rhodium silicide (P213, No. 198), Rh interstitial / r2SCAN + defect scattering theory (remark: not checked against measurements; only the initial slope, as a whole at.% may add far less; another form has nearly the same energy) / dilute-limit defect resistivity per at.% 322 μΩ cm per at.%
clean TiSi2(001) with the C54 structure, reaction Ru(EtCp)(NC4H4) → Ru(EtCp)* + NC4H4* (Ru(EtCp)(NC4H4) = (ethylcyclopentadienyl)(pyrrolyl)ruthenium), 1.57 nm² cell, gas at 10 Pa / transition-state theory on r2SCAN+rVV10 (remark: this method missed its lab check on sticking probabilities; a higher saddle may lie on the way; the adsorbed molecule has a nearly broken bond; the slab has a lower form) / log10 of the frequency factor for reaction of the adsorbed molecule in s⁻¹ at 250 °C 13.3 / log10 of the forward rate constant from the adsorbed state (s⁻¹) at 250 °C 8.0
rutile TiO2, (111) film clamped to the lattice of RuO2, space group C2/m, the ideal rutile cell's axes a ≤ b / r2SCAN+rVV10 (remark: not checked against measurements) / lattice parameter along the a axis 4.533 Å / unit-cell dimension b 4.533 Å / c-axis length 2.983 Å / V_f.u. 30.64 Å^3 / maximum absolute deviation of the lattice angles α, β, γ from 90° 1.7 deg
short-circuited TiN(111)/Pca2_1-Hf0.5Zr0.5O2(001)/TiN(111) heterostructure with each electrode terminated by its Ti plane, 8 cation planes thick, ordered alloy, at +2% biaxial strain, rock-salt TiN strained to fit the film, abrupt single-domain model, polarization counted from cubic fluorite / RPBE on r2SCAN+rVV10 geometries (remark: not checked against measurements; a band edge is near the Fermi level in r2SCAN+rVV10, so carriers may spill into the film) / through-thickness electric field in the film (positive along P, negative against it) -2.5 MV/cm